Simulation summary

[DFT (r2SCAN)] tetragonal titanium aluminide (P4/mmm, tetragonal), L1₀ lattice, sheared in the [11-2] direction on the (111) plane, remaining stresses relaxed (remark: run without spin, though a magnetic state lies lower at the highest stress): stored elastic energy under 1.4% shear deformation = 0.5 meV atom⁻¹, stored elastic energy under 3.5% shear deformation = 3.4 meV atom⁻¹, stored elastic energy under 7% shear deformation = 12.6 meV atom⁻¹, stored elastic energy under 10.5% shear deformation = 25.7 meV atom⁻¹
[r2SCAN+rVV10] hydrogenated a-Si containing 10 atomic percent hydrogen (represented by H12Si108), reaction Si-Si + HBr → Si-Br + H-Si of one molecule with one Si-Si bond, attack on Si bonded to 4 Si at one representative 2.31 Å bond, displacing Si bonded to 4 Si at 100°, 103° and 109° to the breaking bond (remark: this method missed its lab check on reaction energies; a learned potential made the glass; other bonds change too; some cells of the glass have a lower form; the molecule splits at another bond first; the attacked bond doesn't fully break): Gibbs free energy of reaction at 25 °C with each gas at 1 bar = 2.71 eV, Gibbs free energy of reaction at 400 °C with each gas at 1 bar = 3.30 eV, Gibbs free energy of reaction at 900 °C with each gas at 1 bar = 4.04 eV
[r2SCAN molecular dynamics] initially bare monoclinic HfO2(-111), after adding 10.7 HF per nm², one impact of a neutral 25 eV Ar atom, normal incidence at 0 K, aimed 0.1 Å off the highest Hf, the path missing an F 1.5 Å above the top by 1.08 Å and a second F 0.9 Å above the top by 1.79 Å (remark: the total energy wasn't well conserved; one trajectory, not a mean): kinetic energy of all atoms neither sputtered nor reflected at the end of the run (501 fs) = 5.00 eV, ΔE_pot at end of run (501 fs) = 9.32 eV, accumulated damping loss E_damp to the surrounding solid at the last time step (t = 501 fs) = 7.12 eV
[DFT (PBEsol)] (10-10) surface of β-Si3N4 bearing 4.5 NH2 and 4.5 NH per square nanometer, band of the antisymmetric Hf-N stretch of N bonded to two C and Hf (mixed with the rock of CH3 bonded to N; one mode per cell) at the reacting site after the step N-H* + Hf(NMe2)4 → N-Hf(NMe2)3* + HNMe2, 1.3 nm² per periodic cell (remark: such values missed their lab check in r2SCAN+rVV10; the product may have lower forms; less sure, as it couples to atoms that were held): harmonic vibrational frequency = 495 cm⁻¹
[rev-vdW-DF2] iPrOH adsorbed on bare Pt(111), coverage 0.94 per nm², intact (remark: the same calculation in r2SCAN+rVV10 missed its lab check): binding energy to the surface (negative if bound) = -0.73 eV
[DFT-LDA] ZrSSe on HfSe2 with the S plane at the interface (S-Zr-Se upward), AbC CbA stacking, stacking sequence read from the bottom up, capital letters denote anions, lattice-matched by strain (remark: not checked against measurements; rough, as the gap is nearly or fully closed): E_tot − E_tot(AbC AcB stacking) = 46.86 meV per unit cell, vertical separation between the closest atomic planes of neighboring layers = 3.393 angstrom, change in electrostatic potential from the bottom vacuum to the top vacuum = -172.6 mV
[RPBE//rev-vdW-DF2] reaction Ru(cymene)(tmm)* → Ru(CH2C(CH)CH2)(cymene)* + H* on Ru(0001) precovered with 7.5 O per nm², 1.59 nm² cell, cymene: p-cymene, tmm: trimethylenemethane (remark: the reactant is unbound in this method, so this means little): activation energy (E_a) relative to the adsorbed reactant state = 0.78 eV
[PBEsol ΔSCF on r2SCAN+rVV10 geometries] bare AlN(10-10), surface Al atom (bonded to 3 N, and to N of the adsorbate; 0.1 Å above the adsorbate-free surface's top heavy atom; Al-N 1.87 to 1.89 Å, Al-adsorbate N 1.87 Å; one of 2 alike) beside reacted Sn(NMe2)4 (split into C4H12N2Sn (on Al and N), C2H6N (on Al and N) and C2H6N (on Al)), coverage 0.59 per nm² (remark: its lab check passed, but had no case like this; other products may be lower): ΔBE(Al 2p3/2) vs. the substrate peak = 0.18 eV
[HSE06 ΔSCF] SiO2-on-silicon system with (001) substrate orientation, O atom (bonded to 2 Si at 1.64 to 1.66 Å with an angle of 144°; 3.7 Å from the defect's centre; 0.4 Å into the Si from the interface) at a Si dangling bond (backed by three Si, a model of the Pb1 centre) with added S (charge +1; at the interface) in a stack (remark: atoms' shifts narrowly missed their lab check; one small model of the interface): defect-induced shift in the O 1s binding energy of the same atom = 0.47 eV
[RPBE//r2SCAN+rVV10] GaP(001)-(2×2), H-covered, neutral Mg atom on Ga's site, one H per dimer, 1.18 nm² cell (remark: r2SCAN+rVV10 missed its lab check): segregation energy from the tenth atomic layer to the second atomic layer (negative if favourable) = -0.47 eV, segregation energy from the tenth atomic layer to the fourth atomic layer (negative if favourable) = -0.42 eV, segregation energy from the tenth atomic layer to the sixth atomic layer (negative if favourable) = -0.02 eV, segregation energy from the tenth atomic layer to the eighth atomic layer (negative if favourable) = -0.07 eV
[DFT (r2SCAN)] trigonal Ni2Al3 (P-3m1, trigonal), V_Ni–Ar complex (remark: not checked against measurements): log10 of the vacancy concentration per host atom required to trap 50% of the Ar at 100 °C = -20.7, log10 of the vacancy concentration per host atom required to trap 50% of the Ar at 400 °C = -11.9, log10 of the vacancy concentration per host atom required to trap 50% of the Ar at 800 °C = -7.8
[DFT-LDA] strontium and titanium co-doped AlN, hexagonal BN-like polymorph with planarity enforced, 25% and 25% of cation sites respectively, zero pressure, one Al24Sr12Ti12N48 SQS (remark: not checked against measurements): ΔE relative to wurtzite = 215.7 meV per formula unit
[DD-PBE0 on HSE06 geometries] cubic gallium(III) arsenide, nearest-neighbor B_Ga–As_Ga pair, charge +1, spin 1/2, about Cs symmetry, nucleus: Ga with 4 As at 2.45 to 2.49 Å, 5.72 Å from the atom with the most spin: net unpaired spin inside the atomic Voronoi polyhedron = 0.022 electrons
[LAK on r2SCAN geometries] F-43m CdTe host with aluminum incorporated at 3.12% of the cadmium lattice positions (4.5×10²⁰ cm⁻³), periodic dopant array, charge state q = 0, cell fixed to the undoped r2SCAN+rVV10 lattice, no SOC (remark: not checked against measurements): E_F relative to the CB edge (undoped host, rigid bands, equal number of added electrons) = 0.967 eV, N(E_F) of the undoped host with rigid bands filled to the same electron concentration = 2e+21 per eV per cm³
[PBEsol on HSE06 geometries] alpha-gallium(III) nitride, nearest-neighbor Sc_Ga–Fe_Ga pair, charge 0, spin 5/2, about C1 symmetry, nucleus: Ga with 4 N at 1.93 to 1.96 Å, 3.21 Å from the atom with the most spin: ⁶⁹Ga nuclear quadrupole coupling eQV_zz/h = -4.51 MHz, net unpaired spin inside the atomic Voronoi polyhedron = 0.016 electrons
[CCSD(T)//ωB97X-D3(BJ)] the gas-phase dissociative ionization e⁻ + Se(CF3)2 → Se(CF3) + CF3⁺ + 2 e⁻ (remark: not checked against measurements): thermochemical threshold at 0 K = 11.73 eV
[r2SCAN + T-matrix] beta-Ga2O3 (C2/m), vacancy on Ga's site, tetrahedral Ga site, charge -3 (remark: not checked against measurements; the defect's scattering is probably a little low; a charged defect's resonance can depend on the cell's size; the change in the bonds probably reaches beyond the atoms calculated; a lower structure may have been missed; this charge state may not be the stable one): minimum resonant phonon-scattering frequency, sharp or broad, from the phase shifts δ(ω) = 3.1 THz
[DFT (r2SCAN)] Zn on Si's site near the interface of amorphous SiO2 on amorphous InGaZnO4, 2.1 Å into the amorphous SiO2 from interface 2, at a site bonded to 4 O (remark: one site in one model; includes a wider rearrangement of the stack; involves a charge at which the stack's own anions bond to each other; not converged with the cell's size; the same calculation in HSE06 missed its lab check): (0/-2) charge transition level above the VBM of amorphous InGaZnO4 = 0.94 eV
[HSE06 on r2SCAN geometries] amorphous In-Ga oxide (In:Ga = 1:5), O atom (bonded to 3 Ga; 2.74 Å from the defect) at interstitial H (charge -1; as a hydroxyl; nearest metals Ga at 2.5 Å, In at 2.7 Å, Ga at 2.7 Å, Ga at 2.9 Å and Ga at 2.9 Å) (remark: such values missed their lab check; a learned potential made the glass; metals trap two of the electrons, and in HSE06 such forms are almost never as stable as charge +1): ¹⁷O quadrupolar coupling constant C_Q = 5.82 MHz
[DFT-LDA] wurtzite AlN co-doped with 25% Mg and 25% Zr on the cation sublattice, with the dopants restricted to every other basal plane, unstrained Al24Mg12Zr12N48 supercell: piezoelectrically stiffened longitudinal sound velocity along the c axis = 7.59 km s⁻¹
[DFT (PBEsol)] Au_4 cluster on the clean RuAl(110) surface, most stable three-dimensional or standing geometry: min. d(Au–Au), intracluster = 2.67 angstrom, d_min(Al_surf) = 2.51 angstrom, Bader charge transfer from the cluster to the support (positive when the cluster loses electrons) = -1.45 e, Hirshfeld-partitioned net spin moment on the supported cluster = 0.0 μB, adhesion energy relative to the free cluster frozen in its supported geometry (positive = bound) = 8.66 eV
[r2SCAN+rVV10] (101) surface of α-cristobalite SiO2 with 4.9 Q³ silanols/nm², band of the B-O stretch of O bonded to B and Hf (mixed with the B-O stretch of OH bonded to B and Hf; B-O stretch of O bonded to B and Si; one mode per cell) at the reacting site after the step B-O-H* + HfCl4 → B-O-HfCl3* + HCl (earlier: BCl3 binds at O-H and loses Cl as HCl, then H2O replaces the grafted group's Cl with OH, releasing HCl (twice)), 1.6 nm² per periodic cell (remark: not checked against measurements; the product may have lower forms): IR intensity per cell from the dynamic dipole normal to the surface = 63 km/mol
[LAK on r2SCAN geometries] amorphous multicomponent oxide with In, Ga and Zn cations in a mole ratio of 3:2:1, In atom (bonded to 6 O; 3.82 Å from the defect) at an O vacancy (charge +2; the missing O was bonded to 3 In and 1 Zn; nearest metals In at 2.3 Å, In at 2.3 Å, Zn at 2.5 Å, In at 2.5 Å and Ga at 3.4 Å) (remark: such values missed their lab check, which had only other elements; a learned potential made the glass; includes a lasting rearrangement of the glass): ¹¹⁵In quadrupolar coupling constant C_Q = -103 MHz
[hybrid DFT (HSE06)] zincblende cadmium telluride, C_Cd defect, atoms exchanged with reservoirs of the pure elements (remark: not checked against measurements): E_form (E_F at midgap) = 6.39 eV, thermodynamically stable charge state at E_F = E_VBM + E_g/2 = 0.00 e, defect formation energy at the valence band maximum (q = +2) = 5.28 eV, defect formation energy at the valence band maximum (q = +1) = 5.73 eV, defect formation energy at the valence band maximum (q = 0) = 6.39 eV